First-principles data

Formula & Case & Method & Remark & Result \\
\hline
polar orthorhombic (Pca21) ZrO2 with Ti on 6.25% of the cation sites & (001) film at 0% biaxial strain, one quasi-random Zr30Ti2O64 cell, uniform polarization reversal with the polar and spacer layers swapping roles & r2SCAN+rVV10 & not checked against measurements & switching barrier 36.8 meV per formula unit; energy of the reversed state relative to the start, with the dopants left in place 0.0 meV per formula unit; spontaneous polarization (half the charge switched along c) 52.3 μC/cm² \\
polar orthorhombic (Pca21) HfO2 & (111) film at +1% biaxial strain, uniform polarization reversal through the tetragonal structure & DFT (LDA) & not checked against measurements & switching barrier 74.9 meV per formula unit; spontaneous polarization (half the charge switched along c) 54.6 μC/cm² \\